Computed values

We ran DFT-LDA on Ca₄ZnAl(110) surface (P4/mmm) (slab thickness = 13.0 Å) (remark: doubtful) and found that its density of states within about 0.2 eV of the Fermi level is 0.869 states/eV per atom.

When V₈Sn(101) surface (I4/mmm) (slab thickness = 5.8 Å) is calculated with DFT (PBEsol), the density of states within about 0.2 eV of the Fermi level is 1.448 states/eV per atom.

When PtGaAl₄(110) surface (I4₁/amd) (slab thickness = 6.3 Å) is calculated with DFT-LDA, the density of states within about 0.2 eV of the Fermi level is 0.433 states/eV per atom.

When Ru₂CoNiGe₄ (Cm) is calculated with HSE06 hybrid DFT, the density of states within about 0.2 eV of the Fermi level is 0.319 states/eV per atom.